Computed values

NaHMn2O5 in Cm, monoclinic by PBE (remark: not the ground state) -> magnetization M 0.67 Bohr magnetons per atom